First-principles data

Calculations on Ti4NbGa3 in I4/mmm, no. 139 with LAK yield an electronic DOS in a window of about ±0.2 eV centered on the Fermi energy of 0.442 states/eV per atom.
Calculations on SrPd5 in F-43m, no. 216 with HISS yield an electronic DOS in a window of about ±0.2 eV centered on the Fermi energy of 0.590 states/eV per atom, a shear modulus (VRH average) of 33.05 GPa, a Young's modulus E in the Hill approximation of 89.96 GPa, a single-crystal elastic constant C11 of 143.2 GPa, a single-crystal elastic constant C12 of 90.02 GPa and a single-crystal elastic constant C44 of 38.24 GPa.
Calculations on Zr3NbCN3 in P4/mmm, no. 123 with HSE yield an electronic DOS in a window of about ±0.2 eV centered on the Fermi energy of 0.291 states/eV per atom, a shear modulus (VRH average) of 173.9 GPa, a Young's modulus E in the Hill approximation of 433.1 GPa, a single-crystal elastic constant C11 of 607.2 GPa, a single-crystal elastic constant C12 of 108.9 GPa and a single-crystal elastic constant C13 of 124.2 GPa.
Calculations on LaZnSi2 in P21/m (+1.5% uniaxial strain along [100], other dimensions held) with GGA-PBEsol yield an electronic DOS in a window of about ±0.2 eV centered on the Fermi energy of 0.364 states/eV per atom, a strain energy of 1.575 meV atom⁻¹ and a uniaxial tensile stress (negative in compression) of 1.694 GPa.
Calculations on rock-salt HgS in Fm-3m with DFT-LDA yield an electronic DOS in a window of about ±0.2 eV centered on the Fermi energy of 0.457 states/eV per atom, an average electron speed at the Fermi level of 6.403 10⁵ m/s, a shear modulus (VRH average) of 21.82 GPa, a Young's modulus E in the Hill approximation of 60.65 GPa, a ΔE (vs. P3221 phase) of 91.79 meV atom⁻¹ and a VRH Poisson's ratio of 0.390.
Calculations on CaLaIrZn in Amm2, no. 38 (-1.5% [001] uniaxial strain) with r2SCAN+SOC yield an electronic DOS in a window of about ±0.2 eV centered on the Fermi energy of 0.625 states/eV per atom and an average electron speed at the Fermi level of 3.611 10⁵ m/s.
Calculations on Ti2WAl2 in C2/m (+2.4% biaxial strain in the (001) plane, other dimensions held) with HSEsol yield an electronic DOS in a window of about ±0.2 eV centered on the Fermi energy of 0.450 states/eV per atom, a strain energy of 18.82 meV atom⁻¹ and an average in-plane normal stress (+ tensile, − compressive) of 7.597 GPa.
With GGA-PBEsol, we obtain for MgSc2Fe in P4/mmm, no. 123 ((001) biaxial strain, ε = +2%) an electronic DOS in a window of about ±0.2 eV centered on the Fermi energy of 0.497 states/eV per atom and an average in-plane normal stress (+ tensile, − compressive) of 2.742 GPa.
With optB88-vdW, we obtain for Nb6InGa in Pm-3, no. 200 (+2.4% [111] uniaxial strain, lateral dimensions fixed) (remark: doubtful: the cells may differ in a second way, such as a distortion that only some of them made, so their differences needn't come from the stated change) an electronic DOS in a window of about ±0.2 eV centered on the Fermi energy of 1.385 states/eV per atom.
Calculations on LaRuPtSi2 in P4/nmm, no. 129 with BLYP yield an electronic DOS in a window of about ±0.2 eV centered on the Fermi energy of 0.430 states/eV per atom.
Calculations on Nb2AuAl in I4/mmm with HSE yield an electronic DOS in a window of about ±0.2 eV centered on the Fermi energy of 0.452 states/eV per atom and an average electron speed at the Fermi level of 5.702 10⁵ m/s.
Calculations on Zr2ScN in P63/mmc with rMS-RPBEl yield an electronic DOS in a window of about ±0.2 eV centered on the Fermi energy of 0.988 states/eV per atom.
With GGA-PBEsol, we obtain for Zn4Cu3 in I4/mmm, no. 139 (+3% [110] uniaxial strain, lateral dimensions fixed) an electronic DOS in a window of about ±0.2 eV centered on the Fermi energy of 0.230 states/eV per atom, a strain energy of 7.623 meV atom⁻¹ and a uniaxial tensile stress (negative in compression) of 6.221 GPa.
Calculations on MgIn2P2 in P63/mmc with MS1 yield an electronic DOS in a window of about ±0.2 eV centered on the Fermi energy of 0.041 states/eV per atom.
Calculations on BaPdF5 in Immm, no. 71 with DFT-LDA yield an electronic DOS in a window of about ±0.2 eV centered on the Fermi energy of 0.087 states/eV per atom.
With MS1, we obtain for ReIr3 in P63/mmc (remark: doubtful) an electronic DOS in a window of about ±0.2 eV centered on the Fermi energy of 0.728 states/eV per atom.
With DFT-LDA, we obtain for Co2PtNi in Amm2 (-4.5% biaxial strain in the (100) plane) (remark: doubtful: the average over energy may be far from the value at the Fermi level itself, and can even change the other way) an electronic DOS in a window of about ±0.2 eV centered on the Fermi energy of 1.161 states/eV per atom and a spin polarization around the Fermi energy of -49.59 %.
Calculations on Zr2Ni2Cu in C2/c, no. 15 with HSE yield an electronic DOS in a window of about ±0.2 eV centered on the Fermi energy of 0.489 states/eV per atom.
With OFR2, we obtain for CoAgCuAl in Pmmm an electronic DOS in a window of about ±0.2 eV centered on the Fermi energy of 0.538 states/eV per atom and an average electron speed at the Fermi level of 3.107 10⁵ m/s.
With GFN1-xTB (tight binding), we obtain for anti-CdI2-type Ti2O in P-3m1, no. 164 (-3% [1-100] uniaxial strain, lateral dimensions fixed) an electronic DOS in a window of about ±0.2 eV centered on the Fermi energy of 2.159 states/eV per atom, an average electron speed at the Fermi level of 0.810 10⁵ m/s, a strain energy of 8.848 meV atom⁻¹ and a uniaxial tensile stress (negative in compression) of -8.517 GPa.
With DFT-LDA, we obtain for RuAl5 in P-3m1, no. 164 an electronic DOS in a window of about ±0.2 eV centered on the Fermi energy of 0.458 states/eV per atom.
With rVV10, we obtain for Mg2Pd in Fm-3m, no. 225 an electronic DOS in a window of about ±0.2 eV centered on the Fermi energy of 0.326 states/eV per atom and an average electron speed at the Fermi level of 10.13 10⁵ m/s.
Calculations on Ca2FeN2 in C2/m, no. 12 with GGA-PBEsol (remark: not the ground state; doubtful: the average over energy may be far from the value at the Fermi level itself, and can even change the other way) yield an electronic DOS in a window of about ±0.2 eV centered on the Fermi energy of 0.231 states/eV per atom.
Calculations on MnTe2 in Cmce, no. 64 with HSE yield an electronic DOS in a window of about ±0.2 eV centered on the Fermi energy of 0.356 states/eV per atom, a spin polarization around the Fermi energy of 67.33 % and a largest on-site spin moment of 3.990 μB. As measured, MnTe2 (cubic, Pa-3) has an ordered moment of 5 μB (for Mn, 4.2 K).